{"formula": "Pb2CdTe3", "sg": "P-3m1", "case": "neutral Te vacancy (next to 3 Cd and 3 Pb), 24-atom cell", "xc": "PBEsol", "remark": "doubtful", "net magnetic moment of the simulation cell (spin only) [μB]": 0.190, "highest spin magnetic moment among all atomic sites [μB]": 0.010}
{"formula": "ReZnF6(11-20) surface", "sg": "#148", "case": "7.8 Å thin film", "xc": "HISS", "calculated energy gap [eV]": 4.18}
{"formula": "huntite-type Al3DyB4O12", "xc": "HSE06", "highest spin magnetic moment among all atomic sites [μB]": 4.917}
{"formula": "CuYBC", "sg": "#129", "xc": "SevenNet-0 (machine-learned potential)", "min. optical phonon freq. at Γ (imag. as negative) [cm⁻¹]": 104.9}
{"formula": "Nb2C (niobium subcarbide)", "sg": "#164", "xc": "vdW-DF2", "average volume per atom [Å3/atom]": 14.9}
{"formula": "Ga2ZnSeTe3", "sg": "#1", "xc": "PBEsol", "E_form [eV per atom]": -0.39}
{"formula": "In2AgMnSe4", "sg": "#121", "xc": "AM05", "N(E) within ~0.4 eV of EF [states/eV per atom]": 0.315, "spin polarization ratio near the Fermi energy [%]": -54.04, "highest spin magnetic moment among all atomic sites [μB]": 3.899}
{"formula": "MgSnF6 (magnesium hexafluorostannate)", "sg": "#148", "case": "(11-20) surface plane, 5.3 Å thin film", "xc": "HSE12", "remark": "doubtful: it includes the strain energy of another functional's geometry", "surface energy γ [J m-2]": 0.56}
{"formula": "Y2ScN3", "sg": "Immm", "xc": "MACE-MPA-0 (machine-learned potential)", "K0 [GPa]": 171}
{"formula": "Zr3Ni", "sg": "Cmcm", "case": "Zn substituting for Ni, 1 in 6", "xc": "BEEF-vdW", "N(E) within ~0.4 eV of EF [states/eV per atom]": 1.144}
{"formula": "NaRhSe2", "sg": "R-3m", "case": "(11-20) surface, 7.6 Å film", "xc": "TM", "calculated energy gap [eV]": 0.26}
{"formula": "Al2BaTe4(101) surface", "sg": "#125", "case": "7.8 Å thin film", "xc": "HSE06", "surface energy γ [J m-2]": 0.45}
{"formula": "Bi2Ba", "sg": "#141", "xc": "HSE06", "average volume per atom [Å3/atom]": 36.3}
{"formula": "ZrSi2C3", "sg": "#25", "case": "neutral hydrogen interstitial (H_i), relative to the pure elements, supercell of 24 atoms", "xc": "PET-OMAD-S (machine-learned potential)", "E_f [eV]": -0.14}
{"formula": "Mo5Nb3", "sg": "#229", "xc": "r2SCAN", "ρ_calc [g/cc]": 9.595, "mean distance to the closest neighbouring atom [Å]": 2.773, "cell length a [Å]": 6.403, "mean nearest-neighbour (NN) distance of niobium for a coordination number of 8 [Å]": 2.773}
{"formula": "α′-InAg3", "sg": "#221", "case": "arsenic-on-indium substitution (As_In), 1 out of 8", "xc": "PBEsol", "energy of substitution [eV]": 0.57}
{"formula": "W2VGeSi5", "sg": "#42", "xc": "SG4", "N(E) within ~0.2 eV of EF [states/eV per atom]": 0.325}
{"formula": "Ga3PSb2", "sg": "#146", "case": "neutral gallium-on-antimony antisite defect (Ga_Sb) (site 2 of 2), relative to the pure elements, supercell of 24 atoms", "xc": "HSE06", "remark": "doubtful: it includes the strain energy of another functional's geometry", "E_f [eV]": 1.81}
{"formula": "Ni2MgO4", "sg": "#63", "case": "cobalt-on-nickel substitution (Co_Ni), 1 out of 12", "xc": "r²SCAN+rVV10", "remark": "doubtful: it includes the strain energy of another functional's geometry", "energy of substitution [eV]": -0.65}
{"formula": "Al3Pd2Sc3Si", "sg": "#157", "case": "neutral palladium-on-scandium antisite defect (Pd_Sc), 54 atoms per supercell", "xc": "r²SCAN-L", "N(E) within ~0.4 eV of EF [states/eV per atom]": 0.448}
{"formula": "GaPdCoTi", "sg": "#216", "case": "indium-on-gallium substitution (In_Ga), 1 out of 8", "xc": "PBEsol", "remark": "doubtful", "N(E) within ~0.4 eV of EF [states/eV per atom]": 0.733, "spin polarization ratio near the Fermi energy [%]": -2.90, "highest spin magnetic moment among all atomic sites [μB]": 0.990}
{"formula": "RuNiGeSi", "sg": "P21", "case": "(001) surface, 9.3 Å film", "xc": "SevenNet-0 (machine-learned potential)", "surface energy γ [J m-2]": 1.07}
{"formula": "WSSe", "sg": "#62", "case": "two-dimensional (2D) nanosheet, thickness of 3 layers", "xc": "LDA", "ionization energy [eV]": 5.24}
{"formula": "Ta2Mo", "sg": "I4/mmm", "case": "(110) surface, 11.3 Å film", "xc": "r²SCAN+SOC", "N(E) within ~0.2 eV of EF [states/eV per atom]": 0.823}